First-principles data

Formula; Symmetry; System; Theory; Remark; Overall reaction energy per atom removed [eV]
chlorinated monoclinic HfO2(-111), with 9.2 Cl per nm²; -; reaction Hf* + 4 Cl* + 2 Htfac(g) → Hf vacancy + HfCl2(tfac)2(g) + 2 HCl(g) (tfac = trifluoroacetylacetonate) at a top Hf atom (originally bonded to 4 O and 3 Cl), 1.31 nm² cell; HSE06-D3(BJ)//r2SCAN+rVV10; "r2SCAN+rVV10 missed its lab check on which materials etch; includes the strain of a crowded layer; may include a rearrangement of the surface"; 1.15
amorphous HfOF2; -; reaction Hf* + 4 F* + 3 SiBr4(g) → Hf vacancy + HfFBr3(g) + 3 SiFBr3(g) at a top Hf atom (originally bonded to 6 F), 1.39 nm² slab cell; r2SCAN+rVV10; "this method missed its lab check on which materials etch; one site of one small amorphous model"; 1.86
amorphous AlF3; -; reaction Al* + 3 F* + Hacac(g) → Al vacancy + AlF2(acac)(g) + HF(g) at a top Al atom (originally bonded to 5 F), 1.39 nm² cell; HSE06-D3(BJ)//r2SCAN+rVV10; "r2SCAN+rVV10 missed its lab check on which materials etch; one site of one small amorphous model"; 2.74
TiO2 (bulk); P42/mnm; etch reaction TiO2(s) + 4 CH3COOH(g) → Ti(CH3COO)4(g) + 2 H2O(g); HSE06-D3(BJ)//r2SCAN+rVV10; only r2SCAN+rVV10 has a lab check's verdict; 0.90
(0001)-oriented LaF3 surface; -; reaction La* + 3 F* + 2 N2H4(g) → La vacancy + LaF3(N2H4)2(g) at a top La atom (originally bonded to 9 F), 1.33 nm² slab cell; rev-vdW-DF2//r2SCAN+rVV10; not checked against measurements; 3.38
fluorinated α-Al2O3(0001) with 10.2 F/nm²; -; reaction Al* + 3 F* + Sn(acac)2(g) → Al vacancy + AlF2(acac)(g) + SnF(acac)(g) at a top Al atom (originally bonded to 3 F and 3 O), on a reconstructed surface, cell area 1.37 nm²; HSE06-D3(BJ)//r2SCAN+rVV10; "r2SCAN+rVV10 missed its lab check on which materials etch; the starting site has a lower form; the surface has many rebuilt forms, and lower ones may exist"; 3.11
fluorinated (-111) surface of monoclinic ZrO2 with 18.0 F atoms per nm²; -; reaction Zr* + 4 F* + HI(g) → Zr vacancy + ZrF3I(g) + HF(g) at a top Zr atom (originally bonded to already come out onto the surface, 6.4 Å from its site, and has 6 F), on a reconstructed surface, cell area 1.33 nm²; rev-vdW-DF2//r2SCAN+rVV10; "r2SCAN+rVV10 missed its lab check on which materials etch; the surface has many rebuilt forms, and lower ones may exist; the surface is metastable, as it has a lower form"; 2.38
InF3 (bulk); R-3c; etch reaction InF3(s) + CO(g) → InF3(CO)(g); rev-vdW-DF2//r2SCAN+rVV10; only r2SCAN+rVV10 has a lab check's verdict; 2.48
ZrF4 (bulk); C2/c; etch reaction ZrF4(s) + CH3CN(g) → ZrF4(CH3CN)(g); ωB97M-V//r2SCAN+rVV10; only r2SCAN+rVV10 has a lab check's verdict; 1.83
bare (10-10) face of hexagonal wurtzite ZnO; -; reaction Zn* + 2 Hhfac(g) → Zn vacancy holding 2 H + Zn(hfac)2(g) at a top Zn atom (originally bonded to 3 O), 1.34 nm² slab cell; HSE06-D3(BJ)//r2SCAN+rVV10; "r2SCAN+rVV10 missed its lab check on which materials etch; a structure isn't fully relaxed"; -1.02
(111)-oriented CdF2 surface; -; reaction Cd* + 2 F* + 2 Al(CH3)3(g) → Cd vacancy + Cd(CH3)2(g) + 2 AlF(CH3)2(g) at a top Cd atom (originally bonded to 7 F), 1.50 nm² slab cell; r2SCAN+rVV10; this method missed its lab check on which materials etch; 1.94
exposed (100) plane of delta-phase ZnCl2; -; reaction Zn* + 2 Cl* + 2 CO(g) → Zn vacancy + ZnCl2(CO)2(g) at a top Zn atom (originally bonded to 4 Cl), 1.82 nm² slab cell; HSE06-D3(BJ)//r2SCAN+rVV10; not checked against measurements; 2.23